Relaxed structures from a DFT study of Ta on Si's site at the Si core of the 90° Shockley partial in SiC (F-43m)

They can include metastable forms and reference structures, such as a clean host or a free molecule. Learned potentials proposed many of the starting structures, and made any amorphous part.

The defect in the dipole's cell (C288Si287Ta, charge +2, net moment 1 μB), relaxed in r2SCAN:
576
Lattice="15.0888 -15.1411 0.0158 16.9147 15.1411 -0.0209 0 0 12.3218" pbc="T T T"
C 12.055 -10.415 0.01
Si 13.836 -9.779 0.009
C 8.442 -7.884 0.017
C 13.824 -7.883 0.006
Si 15.609 -7.255 0.005
C 15.646 -5.363 0.005
C 20.927 -5.381 0.006
Si 22.7 -4.785 0.022
Si 6.592 -4.706 0.009
Si 12.095 -4.718 0.003
Si 17.436 -4.735 0.002
C 22.753 -2.901 0.023
C 27.842 -2.916 0.006
C 6.511 -2.807 0.008
Si 2.852 -2.202 0.001
C 2.621 -0.311 0.023
C 14.304 -0.311 -0.001
Si 6.042 0.367 0.025
C 16.284 2.213 -0.004
C 27.269 2.157 0.005
Si 18.087 2.844 -0.007
Si 29.043 2.828 -0.007
Si 12.837 2.909 -0.002
C 18.155 4.734 0
C 23.549 4.68 0.028
C 12.869 4.769 0.004
Si 25.351 5.324 0.004
Si 14.634 5.382 0.002
Si 19.951 5.352 0.004
C 9.339 7.246 -0.004
C 14.634 7.257 0.005
C 19.964 7.252 0.002
Si 11.104 7.857 0.018
Si 16.398 7.888 -0.001
Si 21.752 7.88 0.007
C 11.079 9.717 0.046
C 16.357 9.774 -0.005
C 21.725 9.787 -0.003
Si 12.824 10.357 0.005
Si 18.118 10.405 -0.009
Si 10.947 0.511 0.121
Si 23.546 2.753 0.064
Si 24.522 -2.323 0.169
C 25.057 -0.5 0.605
Si 8.837 0.551 1.14
C 26.59 -0.493 1.315
C 9.459 -2.743 1.408
C 13.053 -12.935 1.545
Si 14.812 -12.295 1.549
C 14.739 -10.406 1.548
C 20.032 -10.372 1.532
Si 16.505 -9.771 1.547
C 11.131 -7.889 1.547
C 16.492 -7.885 1.545
C 21.775 -7.881 1.538
Si 12.932 -7.257 1.548
Si 18.262 -7.251 1.543
Si 23.545 -7.289 1.549
C 12.968 -5.351 1.548
C 18.293 -5.37 1.543
Si 20.068 -4.753 1.545
Si 9.367 -4.702 1.516
Si 14.778 -4.731 1.546
C 20.151 -2.87 1.539
C 3.781 -2.826 1.542
C 14.886 -2.835 1.546
Si 16.707 -2.204 1.538
Si 11.393 -2.136 1.527
C 22.173 -0.382 1.489
C 16.942 -0.317 1.524
Si 18.77 0.312 1.497
Si 30.17 0.312 1.509
C 3.26 2.227 1.533
C 13.658 2.229 1.539
C 18.964 2.199 1.527
C 8.456 2.338 1.46
Si 20.799 2.802 1.533
Si 4.98 2.904 1.516
Si 15.439 2.857 1.538
Si 10.215 2.969 1.524
C 15.498 4.74 1.541
C 20.847 4.707 1.542
C 26.244 4.665 1.539
C 10.222 4.806 1.537
Si 6.695 5.409 1.507
Si 11.995 5.392 1.544
Si 17.278 5.368 1.54
C 22.664 7.247 1.55
C 17.287 7.258 1.54
Si 13.748 7.878 1.546
Si 19.065 7.884 1.54
C 13.71 9.752 1.548
C 19.028 9.78 1.535
Si 15.457 10.396 1.535
Si 20.8 10.416 1.532
C 15.364 12.281 1.522
Si 17.099 12.928 1.521
C 16.89 14.821 1.515
Si 11.131 -9.81 1.551
Si 7.54 -7.246 1.559
C 23.541 -5.444 1.558
C 7.542 -5.3 1.551
Si 25.29 -4.835 1.625
Si 21.926 -2.272 1.553
Si 26.963 -2.329 1.554
Si 5.538 -2.166 1.554
C 5.323 -0.272 1.608
C 11.775 -0.282 1.582
Si 3.463 0.344 1.562
Si 13.529 0.344 1.553
Si 26.269 2.724 1.551
Si 22.654 5.321 1.567
C 11.988 7.249 1.555
C 25.262 -2.994 1.714
C 24.385 2.106 1.656
Si 23.921 0.231 1.869
C 9.197 -0.147 2.896
Ta 8.502 -2.047 3.035
C 29.279 -0.336 3.009
Si 21.344 0.268 3.018
Si 27.4 0.264 2.962
Si 7.579 2.96 3.009
C 7.58 4.804 3.042
C 15.714 -12.927 3.088
Si 17.46 -12.284 3.091
C 12.051 -10.423 3.089
C 17.395 -10.403 3.086
Si 13.834 -9.784 3.087
Si 19.148 -9.759 3.08
C 8.441 -7.888 3.097
C 13.824 -7.887 3.086
C 19.132 -7.89 3.082
Si 15.609 -7.257 3.085
Si 20.895 -7.271 3.08
Si 10.239 -7.249 3.085
C 15.647 -5.366 3.084
C 20.903 -5.417 3.085
C 10.262 -5.312 3.075
Si 22.669 -4.844 3.092
Si 6.607 -4.682 3.095
Si 12.091 -4.71 3.088
Si 17.435 -4.736 3.083
C 22.676 -3.019 3.089
C 27.845 -2.902 3.102
C 12.181 -2.803 3.096
C 17.538 -2.848 3.08
C 6.476 -2.733 3.095
Si 2.841 -2.205 3.088
Si 14.048 -2.189 3.09
Si 19.331 -2.224 3.077
C 2.621 -0.311 3.087
C 14.306 -0.305 3.108
C 19.549 -0.336 3.056
Si 0.814 0.324 3.07
Si 16.12 0.328 3.084
Si 10.948 0.414 3.09
C 16.291 2.213 3.077
C 21.66 2.155 3.096
C 27.244 2.163 3.064
C 5.833 2.335 3.065
C 11.047 2.277 3.06
Si 18.094 2.841 3.073
Si 29.032 2.817 3.06
Si 12.817 2.882 3.075
C 18.159 4.733 3.078
C 23.546 4.679 3.129
C 12.856 4.751 3.083
Si 25.352 5.32 3.087
Si 9.344 5.409 3.072
Si 14.627 5.373 3.081
Si 19.955 5.351 3.082
C 14.629 7.25 3.085
C 9.337 7.256 3.082
C 19.968 7.254 3.08
Si 11.107 7.852 3.101
Si 16.394 7.883 3.08
Si 21.757 7.884 3.085
C 11.088 9.701 3.129
C 16.353 9.77 3.076
C 21.734 9.802 3.076
Si 12.824 10.36 3.094
Si 18.113 10.402 3.073
C 18.01 12.292 3.064
Si 14.46 12.916 3.055
Si 5.998 0.484 3.202
Si 23.535 2.753 3.185
Si 24.356 -2.348 3.267
C 23.845 -0.514 3.731
Si 8.126 0.536 4.265
C 22.306 -0.503 4.405
C 26.734 -0.38 4.547
C 8.44 2.332 4.547
C 13.038 -12.939 4.622
Si 14.805 -12.3 4.627
C 14.734 -10.41 4.628
C 20.032 -10.368 4.627
Si 11.15 -9.788 4.63
Si 16.502 -9.773 4.626
C 11.141 -7.877 4.626
C 16.488 -7.888 4.626
C 21.777 -7.88 4.621
Si 12.937 -7.252 4.626
Si 18.259 -7.255 4.622
Si 23.546 -7.279 4.637
Si 7.539 -7.247 4.638
C 12.973 -5.351 4.624
C 18.288 -5.377 4.624
C 23.543 -5.428 4.644
C 7.543 -5.305 4.632
Si 20.062 -4.767 4.623
Si 9.368 -4.709 4.629
Si 14.781 -4.731 4.625
C 20.137 -2.894 4.621
C 3.765 -2.842 4.636
C 14.892 -2.84 4.626
Si 21.908 -2.329 4.611
Si 26.957 -2.272 4.631
Si 5.509 -2.167 4.642
Si 16.708 -2.204 4.622
C 16.941 -0.318 4.622
Si 3.411 0.338 4.642
Si 18.749 0.315 4.603
Si 30.148 0.309 4.569
Si 13.469 0.352 4.648
C 3.256 2.227 4.619
C 13.646 2.229 4.621
C 18.951 2.204 4.617
Si 20.779 2.817 4.621
Si 26.34 2.803 4.637
Si 4.978 2.909 4.617
Si 10.206 2.92 4.595
Si 15.436 2.853 4.617
C 15.495 4.737 4.621
C 20.84 4.717 4.627
C 26.28 4.709 4.622
C 10.216 4.775 4.609
Si 22.647 5.333 4.65
Si 6.697 5.406 4.593
Si 11.988 5.38 4.625
Si 17.277 5.365 4.619
C 11.985 7.24 4.638
C 17.285 7.254 4.62
C 22.661 7.254 4.63
Si 13.747 7.871 4.627
Si 19.063 7.879 4.62
C 13.712 9.743 4.627
C 19.024 9.774 4.614
Si 15.456 10.396 4.616
Si 20.795 10.407 4.618
C 15.362 12.286 4.602
Si 17.098 12.93 4.603
C 16.886 14.823 4.583
Si 25.299 -4.824 4.683
C 25.276 -2.974 4.739
C 9.458 -2.759 4.673
Si 11.35 -2.144 4.655
C 5.171 -0.292 4.679
C 11.598 -0.259 4.691
C 24.558 2.14 4.741
Si 24.988 0.257 4.953
C 7.837 -0.285 5.979
Si 21.518 0.258 6.048
Si 8.3 -2.147 6.135
C 19.637 -0.339 6.102
C 29.36 -0.34 6.126
Si 27.565 0.263 6.081
C 21.692 2.156 6.138
C 5.876 2.254 6.142
Si 7.584 2.945 6.104
C 7.579 4.792 6.128
Si 9.345 5.395 6.148
C 18.015 12.296 6.15
Si 14.465 12.907 6.143
C 15.709 -12.927 6.169
Si 17.455 -12.282 6.17
C 12.055 -10.416 6.172
C 17.395 -10.398 6.167
Si 13.836 -9.779 6.17
Si 19.147 -9.743 6.161
C 8.442 -7.885 6.179
C 13.823 -7.883 6.168
C 19.138 -7.872 6.163
Si 10.241 -7.255 6.168
Si 15.609 -7.255 6.167
Si 20.906 -7.253 6.161
C 15.646 -5.364 6.167
C 20.927 -5.382 6.166
C 10.273 -5.336 6.159
Si 22.7 -4.785 6.183
Si 6.591 -4.707 6.175
Si 12.096 -4.72 6.165
Si 17.436 -4.735 6.164
C 22.753 -2.901 6.184
C 27.842 -2.916 6.168
C 6.511 -2.808 6.165
C 12.206 -2.821 6.17
C 17.542 -2.846 6.162
Si 2.85 -2.202 6.179
Si 14.05 -2.197 6.169
Si 19.342 -2.221 6.153
C 2.616 -0.311 6.188
C 14.296 -0.312 6.169
Si 0.802 0.324 6.162
Si 16.105 0.327 6.155
Si 6.04 0.368 6.177
C 16.282 2.213 6.16
C 27.269 2.157 6.166
C 11.069 2.347 6.152
Si 18.086 2.844 6.156
Si 23.546 2.753 6.226
Si 29.043 2.828 6.154
Si 12.832 2.906 6.159
C 18.154 4.733 6.162
C 23.549 4.68 6.19
C 12.866 4.766 6.165
Si 25.351 5.324 6.166
Si 14.632 5.381 6.163
Si 19.951 5.352 6.166
C 9.339 7.244 6.158
C 14.633 7.255 6.166
C 19.964 7.251 6.163
Si 11.103 7.856 6.18
Si 16.397 7.887 6.161
Si 21.752 7.88 6.168
C 11.079 9.716 6.208
C 16.357 9.773 6.157
C 21.725 9.786 6.157
Si 12.824 10.357 6.166
Si 18.117 10.405 6.155
Si 24.522 -2.323 6.33
Si 10.938 0.51 6.28
C 25.057 -0.5 6.766
Si 8.803 0.519 7.346
C 26.59 -0.493 7.477
C 9.403 -2.737 7.62
C 22.173 -0.383 7.65
C 8.45 2.321 7.626
C 13.053 -12.935 7.707
Si 14.812 -12.294 7.71
C 14.739 -10.406 7.709
C 20.032 -10.369 7.691
Si 11.131 -9.809 7.714
Si 16.505 -9.771 7.707
C 11.131 -7.889 7.711
C 16.492 -7.885 7.706
C 21.776 -7.882 7.699
Si 12.931 -7.257 7.71
Si 18.262 -7.251 7.704
Si 23.546 -7.289 7.711
Si 7.542 -7.24 7.721
C 12.966 -5.352 7.71
C 18.293 -5.371 7.704
C 23.541 -5.445 7.719
C 7.546 -5.301 7.708
Si 20.068 -4.753 7.706
Si 9.362 -4.675 7.676
Si 14.776 -4.732 7.708
C 20.151 -2.87 7.7
C 3.816 -2.816 7.717
C 14.885 -2.837 7.711
Si 21.926 -2.272 7.714
Si 26.962 -2.329 7.715
Si 5.596 -2.155 7.731
Si 11.337 -2.156 7.691
Si 16.705 -2.205 7.701
C 11.732 -0.294 7.749
C 16.94 -0.319 7.687
Si 3.465 0.347 7.719
Si 13.503 0.34 7.718
Si 18.769 0.311 7.659
Si 30.17 0.312 7.671
C 3.262 2.228 7.692
C 13.646 2.224 7.701
C 18.964 2.199 7.689
Si 26.269 2.724 7.713
Si 20.799 2.803 7.694
Si 4.98 2.908 7.673
Si 15.432 2.855 7.701
Si 10.205 2.956 7.688
C 15.495 4.738 7.703
C 20.847 4.708 7.704
C 26.244 4.665 7.7
C 10.219 4.797 7.699
Si 22.654 5.324 7.729
Si 6.696 5.407 7.668
Si 11.991 5.386 7.705
Si 17.277 5.369 7.701
C 11.987 7.244 7.717
C 17.288 7.259 7.702
C 22.666 7.25 7.71
Si 13.746 7.875 7.708
Si 19.068 7.888 7.701
C 13.71 9.75 7.71
C 19.036 9.786 7.696
Si 15.457 10.395 7.698
Si 20.813 10.424 7.697
C 15.364 12.28 7.686
Si 17.098 12.928 7.686
C 16.888 14.821 7.678
Si 25.29 -4.836 7.786
C 5.337 -0.264 7.767
C 24.386 2.106 7.817
C 25.261 -2.994 7.875
Si 23.922 0.231 8.03
C 9.085 -0.277 9.078
Si 27.399 0.264 9.123
C 15.716 -12.926 9.249
C 17.396 -10.402 9.247
Si 13.833 -9.783 9.248
Si 19.148 -9.758 9.241
C 13.824 -7.887 9.248
C 19.132 -7.89 9.243
Si 15.609 -7.257 9.246
Si 20.895 -7.271 9.24
Si 10.235 -7.238 9.247
C 15.647 -5.367 9.246
C 20.903 -5.416 9.245
C 10.255 -5.303 9.236
Si 12.081 -4.708 9.249
Si 17.435 -4.737 9.244
C 22.676 -3.019 9.25
C 17.54 -2.849 9.241
Si 2.857 -2.202 9.248
Si 19.331 -2.224 9.238
Si 8.586 -2.113 9.19
C 2.628 -0.309 9.246
C 19.55 -0.336 9.216
C 29.277 -0.336 9.171
Si 0.816 0.325 9.23
Si 16.112 0.327 9.242
Si 21.345 0.268 9.179
C 11.016 2.242 9.223
C 16.287 2.212 9.237
C 27.244 2.163 9.225
C 5.829 2.344 9.226
Si 18.092 2.842 9.233
Si 29.032 2.818 9.221
Si 12.796 2.863 9.238
Si 7.581 2.958 9.177
C 12.846 4.738 9.244
C 18.16 4.735 9.239
C 7.58 4.802 9.204
Si 25.352 5.323 9.248
Si 9.344 5.407 9.235
Si 14.621 5.367 9.243
Si 19.958 5.356 9.243
C 14.627 7.245 9.246
C 9.337 7.254 9.243
C 19.975 7.263 9.241
Si 16.394 7.883 9.241
Si 21.768 7.899 9.246
C 16.356 9.77 9.237
C 21.759 9.827 9.237
Si 18.118 10.404 9.234
C 18.02 12.295 9.225
Si 14.458 12.916 9.216
Si 17.461 -12.282 9.251
C 12.051 -10.423 9.25
C 8.441 -7.886 9.258
Si 22.669 -4.844 9.252
Si 6.646 -4.65 9.255
C 27.844 -2.903 9.263
C 12.162 -2.804 9.257
C 6.641 -2.673 9.252
Si 14.03 -2.192 9.25
C 14.292 -0.308 9.267
Si 10.87 0.361 9.262
C 21.661 2.156 9.257
Si 23.535 2.754 9.346
C 23.547 4.68 9.29
Si 11.106 7.851 9.263
C 11.088 9.7 9.29
Si 12.823 10.36 9.255
Si 24.356 -2.347 9.427
Si 5.99 0.504 9.351
C 23.845 -0.514 9.892
Si 8.124 0.525 10.436
C 22.307 -0.502 10.565
C 26.733 -0.38 10.708
Si 30.148 0.31 10.729
C 8.44 2.324 10.714
C 16.888 14.823 10.742
C 13.039 -12.939 10.782
Si 14.806 -12.299 10.787
C 14.735 -10.409 10.789
C 20.032 -10.366 10.789
Si 11.149 -9.785 10.79
Si 16.502 -9.773 10.788
C 11.14 -7.874 10.785
C 16.489 -7.888 10.787
C 21.777 -7.878 10.781
Si 12.936 -7.251 10.786
Si 18.259 -7.256 10.783
Si 23.546 -7.278 10.798
Si 7.541 -7.241 10.798
C 12.971 -5.35 10.784
C 18.288 -5.378 10.785
C 23.543 -5.427 10.805
C 7.546 -5.304 10.796
Si 20.062 -4.767 10.784
Si 25.299 -4.824 10.844
Si 9.359 -4.674 10.786
Si 14.779 -4.731 10.784
C 20.137 -2.894 10.781
C 3.801 -2.831 10.783
C 14.89 -2.84 10.782
C 9.398 -2.736 10.782
Si 21.909 -2.329 10.772
Si 26.957 -2.272 10.792
Si 5.567 -2.157 10.783
Si 11.302 -2.154 10.812
Si 16.707 -2.205 10.78
C 5.187 -0.286 10.835
C 16.941 -0.319 10.778
Si 3.416 0.343 10.799
Si 13.453 0.347 10.805
Si 18.749 0.316 10.761
C 3.257 2.23 10.78
C 13.64 2.225 10.78
C 18.952 2.205 10.776
Si 20.779 2.818 10.781
Si 26.34 2.804 10.798
Si 4.978 2.913 10.783
Si 10.201 2.915 10.759
Si 15.431 2.851 10.777
C 15.494 4.736 10.781
C 20.84 4.719 10.788
C 26.28 4.71 10.783
C 10.216 4.772 10.77
Si 22.647 5.336 10.81
Si 6.697 5.409 10.754
Si 11.986 5.377 10.787
Si 17.277 5.366 10.78
C 11.985 7.238 10.799
C 17.288 7.256 10.78
C 22.663 7.257 10.792
Si 13.746 7.87 10.787
Si 19.067 7.884 10.781
C 13.712 9.742 10.788
C 19.033 9.78 10.774
Si 15.457 10.396 10.775
Si 20.808 10.416 10.774
C 15.363 12.286 10.761
Si 17.099 12.93 10.759
C 25.276 -2.974 10.9
C 11.582 -0.269 10.852
C 24.559 2.141 10.901
Si 24.988 0.258 11.114
C 7.822 -0.279 12.144
Si 8.294 -2.136 12.225
Si 21.517 0.258 12.208
Si 27.565 0.263 12.241
C 15.71 -12.927 12.329
Si 17.455 -12.282 12.332
C 17.396 -10.399 12.328
Si 19.147 -9.743 12.324
C 19.138 -7.872 12.324
Si 10.241 -7.252 12.326
Si 20.906 -7.252 12.322
C 10.271 -5.33 12.314
C 12.207 -2.819 12.319
C 17.542 -2.845 12.321
Si 14.052 -2.195 12.321
Si 19.342 -2.221 12.313
C 19.636 -0.339 12.262
C 29.361 -0.339 12.286
Si 0.804 0.324 12.319
Si 16.107 0.327 12.31
C 21.692 2.157 12.298
C 5.876 2.255 12.307
C 11.077 2.352 12.313
Si 7.584 2.951 12.262
C 7.578 4.797 12.288
Si 9.345 5.398 12.308
C 18.016 12.297 12.301
Si 14.465 12.908 12.303
